Calculated properties

compound	case	method	remark	C_Q(¹¹⁵In) [MHz]	quadrupole asymmetry parameter η
InGaZnO4 with an amorphous structure	In atom (bonded to 6 O; 3.71 Å from the defect) at an O vacancy holding one H (charge +1; as H on metal; the missing O was bonded to 1 In, 1 Ga and 2 Zn; nearest metals Ga at 2.0 Å, Zn at 2.2 Å, Zn at 2.4 Å, In at 3.0 Å and Ga at 3.1 Å)	r2SCAN	such values missed their lab check, which had only other elements; a learned potential made the glass	-154	0.34